Computed values

1. galena (PbS) (Fm-3m): LDA (remark: doubtful: it includes the strain energy of another functional's geometry) formation energy -0.58 eV/atom [observed: formation enthalpy = -100 kJ/mol (298 K)]
2. rock-salt hafnium nitride (Fm-3m): r2SCAN formation energy -1.99 eV/atom [observed: formation enthalpy = -88.2 kcal/mol (B1, 298 K)]
3. Sr4MgZnN4 (Cmmm): PBEsol (remark: doubtful: it relaxed to a cell whose proportions differ from the given one's by over 8%) formation energy -0.62 eV/atom
4. Ba4Zn2AsPBi2 (Cm): PBE formation energy -0.83 eV/atom
5. Al2Ga2InAs2P3 (Cm): WC (remark: doubtful: it includes the strain energy of another functional's geometry) formation energy -0.40 eV/atom
6. SnGeSi2O8 (C2): r2SCAN formation energy -2.29 eV/atom
7. Mg3Cd (P63/mmc): RPBE formation energy -0.08 eV/atom [observed: formation enthalpy = -22.6 kJ/mol for Mg3Cd (298 K)]
8. Mo2SSe3 (P2/m): r2SCAN+D3(BJ) formation energy -0.83 eV/atom
9. InSbSeTe2 (Imm2): LAK (remark: doubtful: it includes the strain energy of another functional's geometry) formation energy -0.05 eV/atom
10. InBP2 (R3m): PBE+D3(BJ) (remark: doubtful: it includes the strain energy of another functional's geometry) formation energy 0.16 eV/atom
11. CuAl (R-3m): RPBE (remark: doubtful: it includes the strain energy of another functional's geometry) formation energy -0.10 eV/atom [observed: CuAl (C2/m): formation enthalpy = -9.8 kcal/mol (298 K)]
12. GaAlIn2S2Te2 (C2): PET-OMAD-S (machine-learned potential) formation energy -0.27 eV/atom
13. SnSiGe (Cm): PBEsol (remark: doubtful: it includes the strain energy of another functional's geometry) formation energy 0.08 eV/atom
14. CoC2N2S2 (C2/m): r2SCAN+rVV10 formation energy 0.06 eV/atom [observed: formation enthalpy = 24.2 kcal/mol (298 K, thiocyanate)]
15. ZnLi5 (P-62m): PET-MAD-S 1.6 (machine-learned potential) formation energy -0.06 eV/atom
16. La4PbSrO8 (Amm2): BLYP formation energy -3.21 eV/atom